Calculated properties

compound  system  theory  remark  mean energy of the third-lowest Ti d level in the conduction band (above the valence band edge) [eV]  bottom of the third-lowest Ti d level in the conduction band (above the valence band edge) [eV]  top of the third-lowest Ti d level in the conduction band (above the valence band edge) [eV]  filling of the third-lowest Ti d level in the conduction band [%]  share on Ti of the third-lowest Ti d level in the conduction band [%]
rutile GeO2 (P42/mnm) doped with Ti on 6.25% of the Ge sites (2.2×10²¹ cm⁻³)  periodic array of neutral dopants, at the undoped r2SCAN lattice, no spin-orbit coupling  HSE06 on r2SCAN geometries  not checked against measurements  7.22  7.14  7.28  0.0  40
InGaZnO4:Ti (R3m) at a doping concentration of 4.9×10²⁰ cm⁻³ (4% of In replaced)  crystal with Ga and Zn in separate layers, periodic array of neutral dopants, at the undoped r2SCAN lattice, no spin-orbit coupling  TASK on r2SCAN geometries  not checked against measurements; dopant states pin the Fermi level, so the carrier count is an estimate  5.50  5.33  5.66  0.0  47